Computed values

Task: estimate the transition-state theory on ωB97M-V//r2SCAN+rVV10 result for (cyclopentadienyl)tris(dimethylamido)hafnium adsorbed on a full inhibitor layer of ethanol (bound by EtOH + OH* → C2H5O* + H2O; 5.9 per nm²) on a-HfO2 slab with 6.7 surface OH per nm² (lateral cell area: 1.19 nm²) (remark: not checked against measurements; one patch of a glass that a learned potential made; with estimated vibrations).
Answer: Arrhenius activation energy of molecular desorption at 250 °C 0.78 eV, log10(k_des/s⁻¹) for molecular desorption at 150 °C 9.8, log10(k_des/s⁻¹) for molecular desorption at 250 °C 11.6 and log10(k_des/s⁻¹) for molecular desorption at 350 °C 12.8

Q: What does transition-state theory on r2SCAN+rVV10 give for tricarbonyl(cycloheptatriene)molybdenum adsorbed on a full inhibitor layer of trimethoxy(propyl)silane (bound by Si(nPr)(OMe)3 → SiC5H13O2* + CH2O* + ½ H2; 2.0 per nm²) on bare W(110) (1.48 nm² cell) (remark: not checked against measurements; with estimated vibrations)?
A: The Arrhenius activation energy of molecular desorption at 250 °C is 0.77 eV, the log10(ν_des / s⁻¹) for desorption of the intact molecule at 250 °C is 17.9, the log10(k_des/s⁻¹) for molecular desorption at 150 °C is 8.8, the log10(k_des/s⁻¹) for molecular desorption at 250 °C is 10.5 and the log10(k_des/s⁻¹) for molecular desorption at 350 °C is 11.7.

Task: estimate the transition-state theory on rev-vdW-DF2//r2SCAN+rVV10 result for trimethylaluminium adsorbed on a-Al2O3 slab with 7.2 surface OH per nm² (lateral cell area: 1.11 nm²) (remark: not checked against measurements; includes a surface proton's move; one patch of a glass that a learned potential made; the slab has a lower form).
Answer: Arrhenius activation energy of molecular desorption at 250 °C 1.47 eV, log10(k_des/s⁻¹) for molecular desorption at 150 °C 1.2, log10(k_des/s⁻¹) for molecular desorption at 250 °C 4.5, log10(k_des/s⁻¹) for molecular desorption at 350 °C 6.8 and log10(k_des/s⁻¹) for molecular desorption at 450 °C 8.4

Q: What does transition-state theory on HSE06-D3(BJ)//r2SCAN+rVV10 give for MoOF4 adsorbed on SiOCH model surface of methylated a-SiO2 (2.8 Si-CH3/nm², 1.4 OH/nm²) (lateral cell area: 1.45 nm²) (remark: not checked against measurements; one patch of a glass that a learned potential made; the slab may have a lower form)?
A: The Arrhenius activation energy of molecular desorption at 250 °C is 0.76 eV, the log10(k_des/s⁻¹) for molecular desorption at 150 °C is 8.0, the log10(k_des/s⁻¹) for molecular desorption at 250 °C is 9.8, the log10(k_des/s⁻¹) for molecular desorption at 350 °C is 10.9 and the log10(k_des/s⁻¹) for molecular desorption at 450 °C is 11.7.

Task: estimate the transition-state theory on rev-vdW-DF2//r2SCAN+rVV10 result for MoCl5 adsorbed on a full inhibitor layer of imidazole (bound by imidazole → C3H3N2* + ½ H2; 5.9 per nm²), less one molecule per cell, on bare Mo(110) (1.54 nm² cell) (remark: not checked against measurements; each molecule is taken to wait as the bound ion; the adsorbed precursor is ionized, so this holds only at about one per cell; with estimated vibrations).
Answer: Arrhenius activation energy of molecular desorption at 400 °C 3.34 eV, log10(k_des/s⁻¹) for molecular desorption at 250 °C -15.4, log10(k_des/s⁻¹) for molecular desorption at 400 °C -8.2 and log10(k_des/s⁻¹) for molecular desorption at 550 °C -3.6

Task: estimate the transition-state theory on optB88-vdW//r2SCAN+rVV10 result for Mo(CO)6 adsorbed on a full inhibitor layer of 1,2,4-triazole (bound by triazole + NH2* → C2H2N3* + NH3; 3.4 per nm²), less one molecule per cell, on amorphous Si3N4 with 4.3 NH2 and 4.3 NH per nm² (1.16 nm² cell) (remark: not checked against measurements; one patch of a glass that a learned potential made; the slab has a lower form; with estimated vibrations).
Answer: Arrhenius activation energy of molecular desorption at 250 °C 0.76 eV, log10(k_des/s⁻¹) for molecular desorption at 150 °C 7.4, log10(k_des/s⁻¹) for molecular desorption at 250 °C 9.1 and log10(k_des/s⁻¹) for molecular desorption at 350 °C 10.3

Task: estimate the transition-state theory on optB88-vdW//r2SCAN+rVV10 result for pentakis(dimethylamido)tantalum adsorbed on a full inhibitor layer of aniline (bound by aniline → C6H6N* + ½ H2; 1.9 per nm²) on bare Ru(0001) (1.57 nm² cell) (remark: not checked against measurements; with estimated vibrations).
Answer: Arrhenius activation energy of molecular desorption at 250 °C 1.12 eV, log10(k_des/s⁻¹) for molecular desorption at 150 °C 6.3, log10(k_des/s⁻¹) for molecular desorption at 250 °C 8.8 and log10(k_des/s⁻¹) for molecular desorption at 350 °C 10.6

Task: estimate the transition-state theory on rev-vdW-DF2//r2SCAN+rVV10 result for MoO2Cl2 adsorbed on a full inhibitor layer of hexamethyldisilazane (bound by SiMe3(NHSiMe3) → Si2C6H18N* + ½ H2; 1.7 per nm²), less one molecule per cell, on clean TiN(100) surface (lateral cell area: 1.78 nm²) (remark: not checked against measurements; its electronic state is in doubt; with estimated vibrations).
Answer: Arrhenius activation energy of molecular desorption at 400 °C 4.24 eV, log10(k_des/s⁻¹) for molecular desorption at 250 °C -21.8, log10(k_des/s⁻¹) for molecular desorption at 400 °C -12.7 and log10(k_des/s⁻¹) for molecular desorption at 550 °C -6.9

Q: What does transition-state theory on optB88-vdW//r2SCAN+rVV10 give for bis(dimethylamino)dimethylsilane adsorbed on bare Pt(111) slab (lateral cell area: 1.07 nm²) (remark: not checked against measurements; its electronic state is in doubt)?
A: The Arrhenius activation energy of molecular desorption at 250 °C is 1.58 eV, the log10(k_des/s⁻¹) for molecular desorption at 150 °C is 1.9, the log10(k_des/s⁻¹) for molecular desorption at 250 °C is 5.6, the log10(k_des/s⁻¹) for molecular desorption at 350 °C is 8.0 and the log10(k_des/s⁻¹) for molecular desorption at 450 °C is 9.7.